| compound | system | theory | remark | result |
|---|---|---|---|---|
| clean TiN (100) facet | reaction MoCl5 → MoCl4* + Cl* at a full inhibitor layer of hexanethiol (bound by HexSH → C6H13S* + ½ H2; 5.6 per nm²), less one molecule per cell,, 1.78 nm² cell | optB88-vdW//r²SCAN+rVV10 | not checked against measurements; other bonds change too; the inhibitors move aside, over an unknown barrier | ΔE, separated reactants → adsorbed products -3.37 eV |
| amorphous SiO2 surface bearing 4.1 OH groups per nm² | reaction O-H* + MoO2Cl2 → O-MoO2Cl* + HCl at a full inhibitor layer of butanoic acid (bound by nPrCOOH + OH* → C4H7O2* + H2O; 3.4 per nm²), 1.45 nm² cell | rev-vdW-DF2//r²SCAN+rVV10 | not checked against measurements; one patch of a glass that a learned potential made; the separated products may be too high; the slab has a lower form | E(separated products) − E(separated reactants) 0.87 eV |